Simulation summary

N_O + F near the interface of amorphous Al2O3 on amorphous InGaZnO4 (2.5 Å into the amorphous InGaZnO4 from interface 1) was studied in TASK (remark: one site in one model; shallow levels aren't counted; includes a wider rearrangement of the stack; a more oxidized form may be more stable), where its stable charge state q at EF = EV (amorphous InGaZnO4) equals 4 e.

near-interface N_O with added H in a-SiO2/a-InGaZnO4 (model 2) (6.4 Å into the amorphous InGaZnO4 from interface 1) was studied in r²SCAN (remark: one site in one model; shallow levels aren't counted; includes a wider rearrangement of the stack; its depth differs with its charge), where its stable charge state q at EF = EV (amorphous InGaZnO4) equals 5 e and its charge state of lowest formation energy at the conduction band minimum of amorphous InGaZnO4 equals 0.00 e.

Within TASK, oxygen vacancy with 2 incorporated fluorine atoms near the interface of amorphous HfO2 on amorphous InGaZnO4 (5.7 Å into the amorphous HfO2 from interface 1) (remark: one site in one model; shallow levels aren't counted; includes a wider rearrangement of the stack) is found to have a stable charge state q at EF = EV (amorphous InGaZnO4) of 2 e and a charge state of lowest formation energy at the conduction band minimum of amorphous InGaZnO4 of 0.00 e.